We ran rev-vdW-DF2 on C in place of one Al atom in the top plane of the Al/Ni-terminated NiAl(110) surface (C relaxes off the site) and found that its C height above the topmost atoms of the clean surface is -0.72 Å, its off-centre displacement of the carbon atom is 1.02 Å, its nearest-neighbor C–Ni distance is 1.88 Å, its nearest-neighbor C–Al distance is 2.11 Å, its net Bader charge of C is -1.00 e and its Δr_max (host atoms) is 0.27 Å.
We ran DFT-PBEsol on antisite disorder in Ni2Al3 (P-3m1) (long-range order parameter 0.90, where 1 is ordered and 0 random) and found that its g(E_F), electronic density of states per atom at the Fermi level is 0.31 states/(eV atom) and its per-atom energy increase over the pristine crystal is 0.073 eV atom⁻¹.
When a C atom (bonded to O and 2 C, and to O of the surface) of intact adsorbed hexafluoroacetylacetone (enol) on p(2×2)-O/Ir(111) (0.25 ML, fcc hollow) (adsorbed at an areal density of 0.98/nm²) is calculated with RPBE ΔSCF on r2SCAN+rVV10 geometries (remark: its lab check passed, but had no case like this; a bond of the surface opens), the C 1s core-level binding energy relative to E_F (calibrated against one experimental peak) is 287.45 eV.
When the reaction NH3(g) → NH2* + H* (dissociative adsorption) at neighbouring atoms of two dimers in one row (bare Si and bare Si) on clean Si(001)-(2×1) surface (2.36 nm² supercell) is calculated with rev-vdW-DF2//r2SCAN+rVV10 (remark: not checked against measurements), the E_ads before reaction (negative = bound) is -1.47 eV.
We ran DFT-r2SCAN on the point defect Co_Hf in monoclinic hafnia (P2₁/c, no. 14) and found that its QTAIM charge of the Co atom with the defect in the +1 charge state is 1.75 e, its QTAIM charge of the Co atom with the defect in the -1 charge state is 1.68 e, its QTAIM charge of the Co atom with the defect in the -2 charge state is 1.40 e and its QTAIM charge of the Co atom with the defect in the -3 charge state is 0.94 e.
We ran DFT-HSE06 on N_Se in free-standing monolayer 2H-MoSe₂ (remark: a lower bound, as the guest's own compounds aren't counted; not checked against measurements) and found that its defect formation energy in the neutral charge state, Mo-rich limit, N₂ gas as the N reservoir is 0.74 eV and its defect formation energy in the neutral charge state, Se-rich limit, N₂ gas as the N reservoir is 1.89 eV.
When the gas-phase dissociative ionization e⁻ + phenol → Ph⁺ + OH + 2 e⁻ is calculated with r2SCAN-D4//ωB97X-D3(BJ), the thermochemical threshold E_th(0 K) is 12.77 eV.
When an H atom (neighbours Ga at 1.65 Å (which has 3 O), In at 1.89 Å (4 O); nearest O at 2.75 and 2.76 Å) at an O vacancy holding one H (charge +1; as H on metal; the missing O was bonded to 1 In, 1 Ga and 1 Zn; nearest metals Ga at 1.8 Å, In at 2.0 Å, Zn at 2.8 Å, In at 3.4 Å and Zn at 3.7 Å) in amorphous phase of In-Ga-Zn-O with 5:1:6 cation stoichiometry is calculated with LAK on r2SCAN geometries (remark: such values missed their lab check, which had only other elements; a learned potential made the glass), the ²H C_Q is 0.072 MHz and the asymmetry parameter η of the electric field gradient tensor is 0.33.
We ran ωB97M-V//ωB97X-D3(BJ) on gaseous FeF2(CO)2⁺ (sextet, cation of: dicarbonyldifluoroiron) (remark: a ground state's spin is unsure) and found that its electronic energy difference E(quartet) − E(sextet) is 0.10 eV.
We ran DFT-r2SCAN on an O atom (bonded to 1 In, 1 Ga and 2 Zn at 1.95 to 2.13 Å) in amorphous phase of In-Ga-Zn-O with 3:1:1 cation stoichiometry (no defects, quench #1) (remark: such values missed their lab check; a learned potential made the glass) and found that its ¹⁷O quadrupolar coupling constant C_Q is 2.02 MHz and its asymmetry parameter η of the electric field gradient tensor is 0.59.
When the removal of one surface atom as MoCl4(g) on initially bare Mo(100), after adsorbing 20.2 Cl per nm² (0.79 nm² cell) is calculated with rev-vdW-DF2//r2SCAN+rVV10 (remark: not checked against measurements; a rebuilt layer, which a real surface needn't reach; an upper bound; its electronic state is in doubt; r2SCAN+rVV10's magnetism here may be an artefact), the ΔE_removal at the most favorable site found, with any ligands drawn from the surface is 1.44 eV.
When an O atom (bonded to 1 In, 2 Ga and 1 Zn; 3.18 Å from the defect) at an O vacancy holding one H (charge -1; as H on metal; the missing O was bonded to 2 In and 1 Zn; nearest metals In at 2.0 Å, In at 2.1 Å, Zn at 2.4 Å, Ga at 2.8 Å and Ga at 2.9 Å) in non-crystalline InGaZnO₄ is calculated with DFT-r2SCAN (remark: such values missed their lab check; a learned potential made the glass; metals trap two of the electrons, and in HSE06 such forms are almost never as stable as charge +1), the ¹⁷O quadrupolar coupling constant C_Q is -2.78 MHz and the asymmetry parameter η of the electric field gradient tensor is 0.70.
When B randomly substituted for Si in nickel disilicide (Fm-3m, no. 225) (Si-site fraction 9%, overall site fraction 5.8/100, no phonons, direction-averaged) is calculated with r2SCAN + Kubo-Greenwood on PBEsol geometries (remark: not checked against measurements; the extrapolation to zero broadening is over 20% unsure; may be somewhat high, as the method gives the perfect crystal a resistivity too), the residual (zero-temperature) resistivity is 8.3 μΩ cm and the concentration-normalised residual resistivity of the defects is 1.4 μΩ cm per % of sites.
We ran scalar-relativistic r2SCAN on an isolated system of one neutral nitrogen atom and one neutral rubidium atom (lowest-energy state found, separate α and β spatial orbitals) and found that its expectation value of S² at a separation of 1.6 Å is 0.00, its expectation value of S² at a separation of 1.8 Å is 2.01, its expectation value of S² at a separation of 2 Å is 2.01 and its expectation value of S² at a separation of 2.2 Å is 2.02.
We ran rev-vdW-DF2//r2SCAN+rVV10 on MoCl5 adsorbed on a full inhibitor layer of 1,2,4-triazole (bound by triazole + NH2* → C2H2N3* + NH3; 3.4 per nm²) on amorphous Si3N4 with 4.3 NH2 and 4.3 NH per nm² (1.16 nm² cell) (remark: not checked against measurements; one patch of a glass that a learned potential made; the slab has a lower form) and found that its molecular E_ads, negative for exothermic adsorption is -1.38 eV.
When the aqueous cleavage of the Si-O bond of SiH2(SiH3)-OH (a cluster model of silicon) by HF2⁻ (extra explicit waters: 3, etchant: 1 M, mechanism: associative) is calculated with DLPNO-CCSD(T)/CBS//B3LYP-D4 plus ωB97M-V/SMD solvation (remark: this method missed its lab check), the complexation free energy at 25 °C (reactant complex minus separated reactants) is 20.8 kJ/mol, the first transition-state free energy referenced to the reactants at infinite separation (silicon–fluorine bond formation, 25 °C) is 62.0 kJ/mol, the Gibbs energy of the addition intermediate at 25 °C measured from the isolated reactants is 36.1 kJ/mol, the ΔG‡ of TS2 (Si–O scission with 2 H transfers, 25 °C) measured from the separated reactants is 53.5 kJ/mol and the ΔG of the product complex vs. separated reactants (25 °C) is -3.6 kJ/mol.
We ran DFT-r2SCAN on an O vacancy (charge +1; the missing O was bonded to 1 In, 2 Ga and 1 Zn; nearest metals Ga at 1.7 Å, Zn at 1.9 Å, In at 2.5 Å, Ga at 2.7 Å and Ga at 3.0 Å) in amorphous phase of In-Ga-Zn-O with 1:3:6 cation stoichiometry (remark: not checked against measurements; a learned potential made the glass; it may ionize in a larger cell; this form is never the stable one in HSE06) and found that its RMS field spread σ_B of the whole In, Ga and H EPR hyperfine pattern about its center of gravity is 56.2 mT, its overall ESR hyperfine broadening from In, Ga and H nuclei (standard deviation σ, single dominant nucleus excluded) is 25.0 mT and its normalized participation ratio of the spin density (~150-atom cell) is 0.138.
We ran rev-vdW-DF2 on the decomposition of adsorbed CH₂C(C)CH₂ to adsorbed CH₂CC and CH₂ over the Mo/N-terminated (001) surface of β-Mo₂N (remark: not checked against measurements; the program warned about an electronic state) and found that its energy change of the surface reaction, each species adsorbed on its own is 0.30 eV.
We ran PBE0-D3(BJ)//ωB97X-D3(BJ) on the gas-phase electron-impact dissociative ionization e + WOS → WS⁺ + O + 2e (remark: not checked against measurements; a ground state's spin is unsure) and found that its thermochemical threshold E_th(0 K) is 14.33 eV.
When orthorhombic dinickel germanide (r2SCAN-optimized geometry with lattice parameters b < a < c) is calculated with r2SCAN with spin–orbit coupling, the Sharvin conductance per unit area through the (111) plane is 0.626 ×10¹⁵ S/m².
When an O atom (bonded to 4 In; 3.94 Å from the defect) at an O vacancy (charge 0; the missing O was bonded to 4 In; nearest metals In at 1.6 Å, In at 1.8 Å, In at 2.4 Å, In at 2.5 Å and In at 3.7 Å) in non-crystalline In₂O₃ is calculated with DFT-r2SCAN (remark: such values missed their lab check; a learned potential made the glass; the sign means little, as η is near 1), the ¹⁷O quadrupolar coupling constant C_Q is 1.53 MHz and the asymmetry parameter η of the electric field gradient tensor is 0.91.
We ran r2SCAN-D4//ωB97X-D3(BJ) on the polar dissociation of an isolated W(CO)₅(PH₃) molecule to W(CO)₄(PH₃)⁻ and CO⁺ by electron impact (remark: not checked against measurements) and found that its thermochemical threshold E_th(0 K) is 13.99 eV.
We ran r2SCAN+rVV10 on monolayer GaSe on a polar monolayer of α-In2Se3-type Ga2Se3 (1×1 on 1×1 cells, the polar layer strained to fit, the polar layer's dipole towards GaSe, which lies on its fourfold side) (remark: not checked against measurements) and found that its calculated energy gap is 1.32 eV.
When one scandium atom on a suspended hexagonal BN single layer containing a double vacancy (relaxed adsorption geometry) is calculated with r2SCAN+rVV10, the net Bader charge of Sc is 1.71 e, the Sc magnetic moment (Hirshfeld) is 0.34 μ_B, the total spin magnetic moment is 1 μ_B, the shortest scandium–nitrogen distance is 1.96 Å and the shortest scandium–boron distance is 2.47 Å.
When the gas-phase DEA reaction MnOF + e⁻ → MnF⁻ + O is calculated with PBE0-D3(BJ)//ωB97X-D3(BJ) (remark: not checked against measurements), the thermochemical threshold E_th(0 K) is 2.93 eV.
When the reaction Ge2H6(g) → GeH3* + GeH3* (dissociative adsorption; GeH3 goes to the Si atom and GeH3 to the C atom) at the two atoms of one dimer (bare Si and bare C) on Si(001)-(2×1) with all other surface sites capped by H (2.36 nm² supercell) is calculated with ωB97M-V//r2SCAN+rVV10 with a CCSD(T) cluster correction (remark: not checked against measurements), the E_ads before reaction (negative = bound) is -0.34 eV.
When the reaction CH3CHO* → CH3CO* + H* on Al/Co-terminated CoAl(110) is calculated with rev-vdW-DF2, the C-H bond length in the transition state (breaking bond) is 1.47 Å, the abs(ν_imag) at the TS, rigid slab is 507 1/cm and the net adsorbate charge at the transition state from Bader analysis is -1.02 e.
We ran RPBE//rev-vdW-DF2 on the decomposition SiHCl₃* → SiHCl₂* + Cl* over Ni-terminated δ-Ni₂Si(100), indexed with b < a < c (remark: not checked against measurements) and found that its energy change of the surface reaction, each species adsorbed on its own is -0.44 eV.
We ran PW6B95-D3(BJ)//ωB97X-D3(BJ) on the gas-phase conversion of MoO₂Br₂ to MoO₂(SiH₃)Br via silylation by SiH₄ with release of HBr (remark: not checked against measurements) and found that its enthalpy of the singlet transition state relative to the separated reactants at 298 K is 157.1 kJ/mol.
When an extra Cu atom in hydrogenated amorphous silicon carbide (SiC:H) with 42% H (charge +1, mean over cells) is calculated with r2SCAN+rVV10 on r2SCAN geometries (remark: not checked against measurements; the glass is a bond-switching model), the ΔE‡ for 10 Å migration from the lowest-energy site is 1.61 eV.
We ran DFT-r2SCAN on a Ga atom (bonded to 6 O; 3.69 Å from the defect) at interstitial H (charge -1; as a hydroxyl; nearest metals Ga at 2.4 Å, Ga at 2.5 Å, Ga at 2.5 Å, Ga at 2.8 Å and In at 2.9 Å) in a-InGaO (In:Ga = 1:1) (remark: such values missed their lab check; a learned potential made the glass; it may ionize in a larger cell; metals trap two of the electrons, and in HSE06 such forms are almost never as stable as charge +1; includes a lasting rearrangement of the glass) and found that its ⁷¹Ga quadrupolar coupling constant C_Q is -10.0 MHz and its asymmetry parameter η of the electric field gradient tensor is 0.38.
We ran ωB97M-V//ωB97X-D3(BJ) on gaseous Re(OMe) (name: methoxorhenium) and found that its Re 5d contribution to the orbital occupied by the extra electron at the optimized anion geometry is 35 %, its Re 6s contribution to the orbital occupied by the extra electron at the optimized anion geometry is 24 %, its O 2p contribution to the orbital occupied by the extra electron at the optimized anion geometry is 14 %, its fraction of the relaxed anion's excess-electron orbital outside the occupied free-atom shells is 22 % and its root-mean-square radius of the excess electron's orbital at the optimized anion geometry is 2.0 Å.